Calculated properties

[DFT-HSE06] La7PmBi7IO32 [P2] (remark: 4f levels left out): computed band gap = 1.5 eV
[DFT-HSE06] LaP₂O₂N₃ [P2₁/c]: computed band gap = 4.9 eV